Simulation summary

According to DFT-HSE06, the dangling orbital on arsenic coordinated by two Ga and one Al in the vicinity of the interface that Al2O3 forms with the As-terminated (001) surface of GaAs (1.0 Å into the GaAs from interface 2, the lower As-terminated (001) face of GaAs against Al2O3, total charge 0, reaction: As• + H2 → As-H + H) (remark: one path at one site in one model; the released atom ends up bonded, not free; not checked against measurements) has an energy of the initial state relative to the neutral passivated site alone and a free H atom of -1.48 eV and an energy of the transition state relative to the neutral passivated site alone and a free H atom of -0.90 eV.